Within LAK on r²SCAN geometries, a Zn atom (bonded to 4 O at 1.93 to 2.05 Å) in amorphous InGaZnO4 of low density (4.75 g/cm³) (defect-free, quenched sample 1) (remark: such values missed their lab check; a learned potential made the glass) is found to have a quadrupole coupling C_Q of ⁶⁷Zn of -16.1 MHz.
Within r²SCAN, a Zn atom (bonded to 4 O; 2.86 Å from the defect) at interstitial H (charge -1; as H on metal; nearest metals Zn at 1.8 Å, In at 1.9 Å, Zn at 2.9 Å, Ga at 3.0 Å and Zn at 3.2 Å) in In-Ga-Zn oxide (amorphous, 1:1:2 metal atomic ratio) (remark: such values missed their lab check; a learned potential made the glass; usually not the lowest form at this charge) is found to have a quadrupole coupling C_Q of ⁶⁷Zn of -22.5 MHz and a field-gradient asymmetry η of 0.57.